Computed values

melt-quenched amorphous (HfO2)0.74(SiO2)0.26 | r²SCAN+rVV10 (remark: a learned potential made the glass; this method failed its lab check; its conductivities tend to be low) | 100 K thermal conductivity by the Allen-Feldman (AF) method: 0.339 W/m-K | 150 K thermal conductivity by the Allen-Feldman (AF) method: 0.462 W/m-K | 200 K thermal conductivity by the Allen-Feldman (AF) method: 0.556 W/m-K | 250 K thermal conductivity by the Allen-Feldman (AF) method: 0.626 W/m-K | 400 K thermal conductivity by the Allen-Feldman (AF) method: 0.744 W/m-K | 500 K thermal conductivity by the Allen-Feldman (AF) method: 0.783 W/m-K
amorphous Hf78Al22 oxide | r²SCAN+rVV10 (remark: a learned potential made the glass; this method failed its lab check; its conductivities tend to be low) | 600 K thermal conductivity by the Allen-Feldman (AF) method: 1.05 W/m-K